Simulation summary

transition-state theory on HSE06-D3(BJ)//r²SCAN+rVV10 with a CCSD(T) cluster correction gives the etch step (*O)3Si(CH3) + HCl(g) → (*O)2SiCl(CH3) + *OH (HCl breaking the Si-O back bond) on α-cristobalite SiO2(101) slab terminated by 4.9 single Si–OH groups per nm² of surface (cell area 1.63 nm²) (remark: r2SCAN+rVV10 missed its lab check on barriers) a log10 of the rate of crossing the barrier in s⁻¹ (from the gas at 1 Torr, per free site, 25 °C) of -25.3, a log10 of the rate of crossing the barrier in s⁻¹ (from the gas at 1 Torr, per free site, 250 °C) of -13.5, a log10 of the rate of crossing the barrier in s⁻¹ (from the gas at 1 Torr, per free site, 600 °C) of -7.2, a log10 of the rate constant of crossing the barrier in s⁻¹ (from the adsorbed state, 25 °C) of -22.6, a log10 of the rate constant of crossing the barrier in s⁻¹ (from the adsorbed state, 250 °C) of -7.9 and a log10 of the rate constant of crossing the barrier in s⁻¹ (from the adsorbed state, 600 °C) of -0.1.
transition-state theory on RPBE//r²SCAN+rVV10 gives the etch step H2O2(g) → H2O (near the surface, with no covalent bond to it) + O (on a further Si and a further H), with the surface's Si-H parted (the first reaction of H2O2 near the Si-Si back bond of (*Si)Si(OH)3; once the site has reacted with 2 H2O) on Si(111) surface with each topmost Si atom bonded to one H atom (cell area 1.15 nm²) (remark: r2SCAN+rVV10 missed its lab check on barriers; another bond may react more easily) a log10 of the rate of crossing the barrier in s⁻¹ (from the gas at 1 Torr, per free site, 25 °C) of -7.3, a log10 of the rate of crossing the barrier in s⁻¹ (from the gas at 1 Torr, per free site, 250 °C) of -3.7, a log10 of the rate of crossing the barrier in s⁻¹ (from the gas at 1 Torr, per free site, 600 °C) of -1.7 and a log10 of the rate constant of crossing the barrier in s⁻¹ (from the adsorbed state, 25 °C) of 1.7.
transition-state theory on r²SCAN+rVV10 predicts that the reaction H2(g) + Cl* → H* + HCl(g) (exchange with a surface group; the two bonds swap partners) at a surface Si atom on Si0.5Ge0.5(001) 2×1, Cl-covered, strained to Si, −2.0% (2.36 nm² supercell) (remark: not checked against measurements; one random arrangement of the alloy) has a log10 of the rate of crossing the barrier in s⁻¹ (from the gas at 1 Torr, per free site, 400 °C) of -10.4, a log10 of the rate of crossing the barrier in s⁻¹ (from the gas at 1 Torr, per free site, 600 °C) of -7.0, a log10 of the rate of crossing the barrier in s⁻¹ (from the gas at 1 Torr, per free site, 800 °C) of -4.9 and a log10 of the rate of crossing the barrier in s⁻¹ (from the gas at 1 Torr, per free site, 1000 °C) of -3.4.